Ba4P2O (I4/mmm, no. 139) was studied in r²SCAN+rVV10, where its nearest neighbours (Ba–O) equals 2.55 Å and its nearest neighbours (Ba–P) equals 3.17 Å. BaSiS3 (C2/c) was studied in r²SCAN+rVV10, where its nearest neighbours (Si–S) equals 2.07 Å and its nearest neighbours (Ba–S) equals 3.11 Å. Within DFT-r2SCAN, BaPaMoO6 (P-31c) is found to have a nearest neighbours (Mo–O) of 1.98 Å, a nearest neighbours (Pa–O) of 2.17 Å and a nearest neighbours (Ba–O) of 2.73 Å. Within r²SCAN+rVV10, Na2SrUTe4 (I-4m2, no. 119) is found to have a nearest neighbours (U–Te) of 2.99 Å, a nearest neighbours (Na–Te) of 3.19 Å and a nearest neighbours (Sr–Te) of 3.20 Å. Within r²SCAN+rVV10, KNa2Bi (Fm-3m, no. 225) is found to have a nearest neighbours (K–Na) of 3.38 Å and a nearest neighbours (Na–Bi) of 3.38 Å. Within DFT-r2SCAN, CuAuSi2 (P2/m) is found to have a nearest neighbours (Si–Si) of 2.35 Å, a nearest neighbours (Cu–Si) of 2.40 Å and a nearest neighbours (Au–Si) of 2.52 Å. Within DFT-r2SCAN, HfCrSi2 (Pbam) is found to have a nearest neighbours (Cr–Si) of 2.37 Å, a nearest neighbours (Si–Si) of 2.38 Å and a nearest neighbours (Hf–Si) of 2.70 Å. CaMg5As4 (P-3m1, no. 164) was studied in DFT-r2SCAN, where its nearest neighbours (Mg–As) equals 2.62 Å and its nearest neighbours (Ca–As) equals 3.07 Å. NbCr3Ga2C2 (P3m1, no. 156) was studied in DFT-r2SCAN, where its nearest neighbours (Cr–C) equals 1.98 Å, its nearest neighbours (Nb–C) equals 2.21 Å and its nearest neighbours (Cr–Ga) equals 2.71 Å. GdSBr (P21/c, no. 14) was studied in r²SCAN+rVV10, where its nearest neighbours (Gd–S) equals 2.74 Å and its nearest neighbours (Gd–Br) equals 2.94 Å. Within r²SCAN+U, Ba2LaCu2CoO7 (Pmmm, no. 47) is found to have a nearest neighbours (Co–O) of 1.80 Å, a nearest neighbours (Cu–O) of 1.96 Å, a nearest neighbours (La–O) of 2.51 Å and a nearest neighbours (Ba–O) of 2.79 Å. LaPt4P6 (C2/c, no. 15) was studied in DFT-r2SCAN, where its nearest neighbours (P–P) equals 2.20 Å, its nearest neighbours (Pt–P) equals 2.37 Å and its nearest neighbours (La–Pt) equals 2.82 Å. Mg3Pd4Zn (I4/mmm, no. 139) was studied in DFT-r2SCAN, where its nearest neighbours (Mg–Pd) equals 2.68 Å and its nearest neighbours (Pd–Zn) equals 2.68 Å. YbCdP2O7 (P-1, no. 2) was studied in DFT-r2SCAN, where its nearest neighbours (P–O) equals 1.51 Å, its nearest neighbours (Cd–O) equals 2.28 Å and its nearest neighbours (Yb–O) equals 2.36 Å. Within DFT-r2SCAN, Rb2PbPuO6 (R-3m) is found to have a nearest neighbours (Pu–O) of 1.96 Å, a nearest neighbours (Pb–O) of 2.21 Å and a nearest neighbours (Rb–O) of 3.00 Å. BaPb2TeO6 (P21/c, no. 14) was studied in DFT-r2SCAN, where its nearest neighbours (Te–O) equals 1.93 Å, its nearest neighbours (Pb–O) equals 2.34 Å and its nearest neighbours (Ba–O) equals 2.64 Å. Within DFT-r2SCAN, RbLaPdO3 (C2/m, no. 12) is found to have a nearest neighbours (Pd–O) of 2.01 Å, a nearest neighbours (La–O) of 2.40 Å and a nearest neighbours (Rb–O) of 2.82 Å. Within DFT-r2SCAN, BaSr2TcO6 (Pc, no. 7) is found to have a nearest neighbours (Tc–O) of 1.88 Å, a nearest neighbours (Sr–O) of 2.41 Å and a nearest neighbours (Ba–O) of 2.62 Å. Within DFT-r2SCAN, Ca3Pd2Zn7 (R-3m) is found to have a nearest neighbours (Pd–Zn) of 2.60 Å, a nearest neighbours (Zn–Zn) of 2.69 Å, a nearest neighbours (Ca–Pd) of 3.13 Å and a nearest neighbours (Ca–Zn) of 3.18 Å. Within DFT-r2SCAN, CoRh3Pt12 (P4/mmm, no. 123) is found to have a nearest neighbours (Co–Pt) of 2.73 Å, a nearest neighbours (Pt–Pt) of 2.73 Å and a nearest neighbours (Rh–Pt) of 2.75 Å. Within DFT-r2SCAN, Y2GeSi (Amm2) is found to have a nearest neighbours (Ge–Si) of 2.59 Å, a nearest neighbours (Y–Si) of 2.96 Å and a nearest neighbours (Y–Ge) of 2.97 Å. Within DFT-r2SCAN, Cu6Zn3Ga2 (C2/m, no. 12) is found to have a nearest neighbours (Cu–Ga) of 2.42 Å, a nearest neighbours (Cu–Zn) of 2.50 Å and a nearest neighbours (Zn–Ga) of 2.59 Å. Within DFT-r2SCAN, MgAu2Zn3 (Immm, no. 71) is found to have a nearest neighbours (Zn–Zn) of 2.54 Å, a nearest neighbours (Au–Zn) of 2.58 Å and a nearest neighbours (Mg–Au) of 2.79 Å. Within r²SCAN+rVV10, C14H12F2MgO6 (P21/c) is found to have a nearest neighbours (H–O) of 0.98 Å, a nearest neighbours (H–C) of 1.08 Å, a nearest neighbours (C–O) of 1.25 Å, a nearest neighbours (C–F) of 1.35 Å, a nearest neighbours (C–C) of 1.38 Å and a nearest neighbours (Mg–O) of 2.04 Å.